1. HfBeB (space group P-6m2): r²SCAN cell volume per atom 11 Å³ per atom
2. TlYO (space group P4/nmm): r²SCAN+rVV10 cell volume per atom 20 Å³ per atom
3. BaSrBiTaO6 (space group Pc): HSE cell volume per atom 15 Å³ per atom
4. Hf2RuPd (space group Fm-3m): GGA-PBE cell volume per atom 18 Å³ per atom
5. LiMoB4 (space group P6/mmm): r²SCAN cell volume per atom 9 Å³ per atom
6. CaBiS2I (space group C2/m): rev-vdW-DF2 cell volume per atom 29 Å³ per atom
7. PbCd5Ti7O20 (space group P1): r²SCAN cell volume per atom 11 Å³ per atom
8. Ba2ZrGe2O8 (space group P4bm): r²SCAN cell volume per atom 17 Å³ per atom